Calculated properties

P21/c-phase Hf₀.₅Zr₀.₅O₂ with 3.12% of cation sites La, 3.12% of cation sites Y and 1.56% of O sites vacant to compensate charge, relaxed lattice parameters and positions (zero stress), one Hf₁₅Zr₁₅LaYO₆₃ SQS, no configurational averaging
functional: DFT-LDA
mean static relative permittivity at constant strain: 18.7
smallest principal component of the clamped static dielectric tensor: 15.7
intermediate principal clamped static permittivity ε^S: 19.6
highest principal component of the static clamped-strain permittivity: 20.9

La-Nb co-doped m-ZrO₂ (P21/c), 6.25 cat% La and 6.25 cat% Nb, in-plane cell vectors of the polar phase's (001) plane scaled by -2% biaxial strain, own orientation of lowest energy, one special quasi-random Zr₂₈La₂Nb₂O₆₄ cell
functional: r2SCAN+rVV10
remark: not checked against measurements
mean static relative permittivity at constant strain: 21.3
out-of-plane static permittivity at fixed strain, long axis along the film normal and twofold axis in plane: 17.2
ε∞ (mean): 4.94
smallest principal component of the clamped static dielectric tensor: 17.0
intermediate principal clamped static permittivity ε^S: 22.1
highest principal component of the static clamped-strain permittivity: 24.8

tetragonal P42/nmc ZrO₂, epitaxially strained to the (111) plane of the polar phase at -2% biaxial strain, in its own lowest-energy orientation
functional: DFT-LDA
remark: the same calculation in r2SCAN+rVV10 missed its lab check
mean static relative permittivity at constant strain: 39.1
static permittivity normal to the film at fixed strain, with its fourfold axis at about 55° to the film's normal: 49.6
smallest principal component of the clamped static dielectric tensor: 20.2
intermediate principal clamped static permittivity ε^S: 36.2
highest principal component of the static clamped-strain permittivity: 60.9

cation-codoped polar orthorhombic ZrO₂ containing Zn (3.12% of cation sites) and Mo (3.12% of cation sites), relaxed lattice parameters and positions (zero stress), one Zr₃₀ZnMoO₆₄ SQS, no configurational averaging
functional: r2SCAN+rVV10
mean static relative permittivity at constant strain: 27.0
static dielectric tensor component ε11 at fixed strain, with 1 along the long axis a: 22.5
constant-strain static dielectric constant, b-axis component: 28.6
static relative permittivity εr along the polar c-axis at constant strain: 30.0

tetragonal (P42/nmc) HfO2 with Ta on 12.5% of the cation sites and compensating vacancies on 3.12% of the cation sites, stress-free, one quasi-random Hf27Ta4O64 cell
functional: HSE
remark: the same calculation in r2SCAN+rVV10 missed its lab check; the tetragonal cell is distorted, and is tetragonal only on average; linear only in small fields
mean static relative permittivity at constant strain: 41.1
smallest principal component of the clamped static dielectric tensor: 21.4
intermediate principal clamped static permittivity ε^S: 38.6
highest principal component of the static clamped-strain permittivity: 63.4

cation-codoped polar orthorhombic ZrO₂ containing Al (12.5% of cation sites) and Ta (12.5% of cation sites), relaxed lattice parameters and positions (zero stress), one Zr₂₄Al₄Ta₄O₆₄ SQS, no configurational averaging
functional: DFT-LDA
mean static relative permittivity at constant strain: 26.3
static dielectric tensor component ε11 at fixed strain, with 1 along the long axis a: 20.6
constant-strain static dielectric constant, b-axis component: 28.4
static relative permittivity εr along the polar c-axis at constant strain: 29.9

rocksalt MgO/BeO (001) superlattice, 2 and 1 cation planes in turn, stress-free, space group Cmc21, pseudocubic axes a ≤ b, single domain at 0 K and fixed strain
functional: DFT-LDA
remark: not checked against measurements; the rock-salt cell is probably only metastable; functionals give different forms of the rock-salt cell; functionals disagree over twofold along one direction; functionals give different space groups; r2SCAN+rVV10 misses the rise in permittivity seen in real (Be,Mg)O films
mean zero-frequency dielectric permittivity ε(0): 18.2
out-of-plane εs: 33.8
εs along a: 10.4
static relative permittivity along the b axis: 10.5
static permittivity εc: 33.8

Hf-alloyed CaTiO₃ perovskite with 6 Hf on the Ti sublattice per 8 formula units, single SQS realization, relaxed to zero stress then held at constant strain, P1 symmetry, a ≤ b ≤ c in the pseudocubic frame, monodomain state at 0 K
functional: r2SCAN+rVV10 with PBEsol's Born charges and ε∞
remark: this method missed its lab check; the cell is polar, so this may be a frozen ferroelectric's response; r2SCAN+rVV10 overestimates undoped CaTiO3's permittivity
mean zero-frequency dielectric permittivity ε(0): 35.3
εs along a: 47.3
static relative permittivity along the b axis: 33.9
static permittivity εc: 24.8

polar orthorhombic (Pca21) ZrO2 with Sn on 12.5% of the cation sites, stress-free, one quasi-random Zr28Sn4O64 cell
functional: r²SCAN
mean static relative permittivity at constant strain: 25.9
static dielectric tensor component ε11 at fixed strain, with 1 along the long axis a: 20.0
constant-strain static dielectric constant, b-axis component: 27.2
static relative permittivity εr along the polar c-axis at constant strain: 30.5

tetragonal (P42/nmc) HfO2 with Al on 6.25% of the cation sites and compensating vacancies on 1.56% of the O sites, clamped to the polar phase's (111) plane at -1% biaxial strain, in its own lowest orientation, one quasi-random Hf30Al2O63 cell
functional: DFT-LDA
remark: the same calculation in r2SCAN+rVV10 missed its lab check; the tetragonal cell is distorted, and is tetragonal only on average
mean static relative permittivity at constant strain: 26.9
static permittivity normal to the film at fixed strain, with its fourfold axis at about 55° to the film's normal: 28.8
smallest principal component of the clamped static dielectric tensor: 20.3
intermediate principal clamped static permittivity ε^S: 26.6
highest principal component of the static clamped-strain permittivity: 33.8

polar orthorhombic (Pca21) ZrO2 with Ce on 6.25% of the cation sites, (001) film at 0% biaxial strain, one quasi-random Zr30Ce2O64 cell
functional: DFT-LDA
remark: not checked against measurements
mean static relative permittivity at constant strain: 26.0
εzz^S (static, z along the film normal): 27.8
ε∞ (mean): 5.66
static dielectric tensor component ε11 at fixed strain, with 1 along the long axis a: 22.3
constant-strain static dielectric constant, b-axis component: 27.8
static relative permittivity εr along the polar c-axis at constant strain: 27.8

perovskite-type BaSnO₃, (001) film at +2% biaxial strain, space group Fmmm, pseudocubic axes a ≤ b, single domain at 0 K and fixed strain
functional: GGA-PBEsol
remark: not checked against measurements; its symmetry isn't settled; the gap is narrow, which makes responses unsure
mean zero-frequency dielectric permittivity ε(0): 23.5
static relative permittivity along the film normal: 19.7
εs along a: 24.7
static relative permittivity along the b axis: 26.0
static permittivity εc: 19.7